DFT results

aluminum nitride, (Ti_Al + Zr_Al) complex, charge +1, spin 1/2, about Cs symmetry, nucleus: Al with 4 N at 1.87 to 1.90 Å, 3.16 Å from the atom with the most spin, mean of 2 alike
functional: PBEsol on HSE06 geometries
remark: the isotropic part lacks core polarization
isotropic ²⁷Al hyperfine coupling a: 9.47 MHz
axial ²⁷Al hyperfine coupling b (A∥ = a + 2b): 0.76 MHz

alpha-alumina (space group R-3c, #167), Ru_Al defect, charge +2, spin 3/2, about C3 symmetry, nucleus: Al with 6 O at 1.80 to 2.06 Å, 2.88 Å from the atom with the most spin, mean of 3 alike
functional: PBEsol on HSE06 geometries
remark: the isotropic part lacks core polarization
isotropic ²⁷Al hyperfine coupling a: 5.73 MHz
axial ²⁷Al hyperfine coupling b (A∥ = a + 2b): 1.00 MHz